r2SCAN+rVV10 run on TlScGeSe3 [P21/m] finished: EFG Vzz (Tl) = -10.8 ×10²¹ V/m², Tl-site field-gradient asymmetry parameter = 0.74, EFG Vzz (Sc) = -0.24 ×10²¹ V/m², Sc-site field-gradient asymmetry parameter = 0.43, absolute value of the nuclear quadrupole coupling constant of scandium = 1.30 MHz, highest pure quadrupole resonance frequency of scandium = 0.274 MHz
DFT (r2SCAN) run on Y2Ag3AuAl4 [P-4m2] finished: EFG Vzz (Y) = 2.88 ×10²¹ V/m², Y-site field-gradient asymmetry parameter = 0.15
DFT (r2SCAN) run on ScTiCoRu [P4mm] finished: EFG Vzz (Sc) = -0.02 ×10²¹ V/m², EFG Vzz (Ti) = 1.12 ×10²¹ V/m², Ti-site field-gradient asymmetry parameter = 0.00, absolute value of the nuclear quadrupole coupling constant of titanium = 6.70 MHz, highest pure quadrupole resonance frequency of titanium = 1.44 MHz, EFG Vzz (Co) = -1.65 ×10²¹ V/m²
DFT (r2SCAN) run on Ba4AgSn3O12 [Im-3m] finished: EFG Vzz (Sn) = 6.31 ×10²¹ V/m², Sn-site field-gradient asymmetry parameter = 0.00